Simulation summary

Q: What does DFT (PBEsol) give for V$_4$Pd$_5$ in I4/mmm, no. 139?
A: The elastic constant C33 is 244.1 GPa, the elastic constant C44 is 72.45 GPa, the Poisson's ratio (Hill average) is 0.391, the longitudinal speed of sound in a polycrystal is 5.358 km/s, the transverse speed of sound in a polycrystal is 2.264 km/s and the elastic Debye temperature is 317.6 K.

Task: estimate the DFT (r2SCAN) result for indium at the sodium position (InNa) in LiNa$_2$F$_4$ in Fd$\bar{3}$m, no. 227 (In doping level: 25%).
Answer: lattice constant a 8.896 Å, mean distance from the doped site to its 6 nearest neighbours 2.094 Å and change in volume per atom 0.132 %

Q: What does DFT (LDA) give for Mo$_3$Cr$_4$(110) surface in I4/mmm, no. 139 (8.4 Å thick film)?
A: The density of states within about 0.2 eV of the Fermi level is 1.020 states/eV per atom.

Task: estimate the DFT (r2SCAN) result for FeSi$_4$P$_4$ in P1, no. 1.
Answer: volume 15.9 Å³/atom

Q: What does DFT (PBEsol) give for Y$_3$Ni$_2$Si$_2$(010) surface in Immm, no. 71 (10.1 Å thick film)?
A: The theoretical band gap is 0.00 eV.

Task: estimate the DFT (PBEsol) result for a (110)-oriented slab of AuAg$_4$ (around 9 Å thick, {210} surface in the parent cubic setting, substitutional Pd on the outermost Ag sites).
Answer: mean distance to the nearest neighbour 2.723 Å, height between the outermost atoms 7.584 Å and distance from a replaced site to the nearest atom of the rest of the film 2.654 Å

Task: estimate the DFT (r2SCAN) result for Zr$_6$Si$_2$O$_{15}$F in Cm, no. 8 (pair in the far arrangement) (remark: doubtful: the cells may differ in a second way, such as a distortion that only some of them made, so their differences needn't come from the stated change).
Answer: theoretical widest gap near the Fermi level 3.698 eV and theoretical gap between filled and empty levels 0.287 eV

Q: What does PET-OMat-S (machine-learned potential) give for a neutral sulfur-on-tellurium antisite (site 2 of 2) in Pb₄SSeTe₂ in P2/m, No. 10 (32-atom supercell, referenced to the pure elements)?
A: The defect formation energy is -0.15 eV.

Task: estimate the SevenNet-0 (machine-learned potential) result for W$_2$MoCrN$_4$ in P$\bar{6}$m2, no. 187.
Answer: volume 10.1 Å³/atom

Task: estimate the DFT (PBEsol) result for gallium at the cadmium position (GaCd) in AgCdAlTe$_3$ in Cm, no. 8 (1-in-6 replacement) (remark: doubtful).
Answer: net spin moment of the cell 0.308 μB and largest spin moment on one atom 0.056 μB

Q: What does DFT (LDA) give for Sc$_6$NiZn$_5$(010) surface in Cmmm, no. 65 (20.8 Å thick film)?
A: The work function is 3.35 eV.

Task: estimate the HSEsol result for the (110) surface of Sn2MnTe4 in C2/m (11.7 Å film).
Answer: work function 4.99 eV